Mn₂TeO₆ (P4₂/mnm); PBE; volume: 10.9 Å³/atom
lithium palladium carbide (Li₂PdC₂) (P-3m1); r2SCAN; volume: 13.2 Å³/atom
sodium lithium fluoride (NaLi₂F₃) (Cmc2₁); HSE06; volume: 11.6 Å³/atom
TlAl₂TeBr₅ (P1); HSEsol; volume: 34.8 Å³/atom
gadolinium platinum arsenide (GdPtAs) (P6₃/mmc); r2SCAN; volume: 20.6 Å³/atom
Cs2ZrO3 (Cmcm); r2SCAN; volume: 21.8 Å³/atom
intermetallic Ca₂Ni₃Be (R-3m); r2SCAN; volume: 14.9 Å³/atom
elpasolite Rb₂KAlF₆; PBE; volume: 17.2 Å³/atom
barium tin iodide (Ba₄SnI₅) (C2/m); r2SCAN+rVV10; volume: 42.0 Å³/atom
LuTi3 (P63/mmc); r2SCAN; volume: 19.8 Å³/atom
tungsten manganese phosphide (WMnP) (Pnma); r2SCAN; volume: 14.2 Å³/atom
calcium actinium antimonide (CaAc₂Sb₄) (P-4m2); PBE; volume: 35.9 Å³/atom